Calculated properties

DFT-r2SCAN predicts that Bi at the Σ19 (116) symmetric tilt grain boundary about [11̄0] in bcc Mo (substituting for Mo 1.6 Å from the boundary plane, one solute atom per 0.61 nm²) (remark: this method missed its lab check) has a solute segregation energy, referenced to a substitutional site in bulk Mo (negative values favour segregation) of -1.98 eV.